DFT results

DFT-r2SCAN gives Ga substituting for Al (6-fold site) in Al2 Ca2 O5 (Ima2, No. 46) (1 out of 8) a lattice parameter along the a axis of 14.35 Å, a unit-cell edge length b of 5.444 Å, a lattice parameter c of 5.254 Å, an average distance from the impurity site to the 6 nearest atoms of 1.999 Å and a per-atom volume change ΔV/V_0 of 1.090 %.